Calculated properties

compound & system & method & summed IAO partial charge of the outer waters [e] \\
\hline
[PdBr(H₂O)₃]+ in aqueous media & square planar, singlet & ωB97M-V/SMD//B3LYP-D4 with 12 explicit outer waters & 0.48 \\